{"formula": "protonolysis reaction WCl₅(g) + HI(g) → WCl₄I(g) + HCl(g)", "xc": "ωB97X-D3(BJ)", "W-I distance (new bond, first product) [Å]": 2.55, "Mayer bond index for the W-I bond formed in the first product": 1.29, "first product's Hirshfeld charge on tungsten [e]": 0.45, "length of the new hydrogen–chlorine bond in the second reaction product [Å]": 1.28, "Mayer bond order of the new H-Cl bond in the second product": 0.99}
{"formula": "gaseous WO2I", "xc": "PBE0-D3(BJ)", "W-L bond length (L = I donor atom, central W) [Å]": 2.611, "W-L bond length (L = O donor atom, central W) [Å]": 1.692, "partial charge on the central W from intrinsic atomic orbitals [e]": 1.40, "Bader partial charge on the central tungsten atom [e]": 2.18}
{"formula": "gaseous WI3", "case": "name: tungsten triiodide", "xc": "ωB97X-D3(BJ)", "r(W-I) (center to ligand) [Å]": 2.557, "I–W–I angle [deg]": 120}
{"formula": "gaseous WI", "case": "name: tungsten monoiodide", "xc": "ωB97X-D3(BJ)", "d(W–I) [Å]": 2.586}
{"formula": "the gas-phase ligand exchange WOCl4 + AlI3 → WOCl3I + AlClI2", "xc": "ωB97X-D3(BJ)", "W-I distance (new bond, first product) [Å]": 2.62, "Mayer bond index for the W-I bond formed in the first product": 1.12, "first product's Hirshfeld charge on tungsten [e]": 0.63}
{"formula": "gas-phase formation of WCl₄I and AlClI₂ from WCl₅ and AlI₃ via ligand exchange", "xc": "ωB97X-D3(BJ)", "W-I distance (new bond, first product) [Å]": 2.55, "Mayer bond index for the W-I bond formed in the first product": 1.29, "first product's Hirshfeld charge on tungsten [e]": 0.45}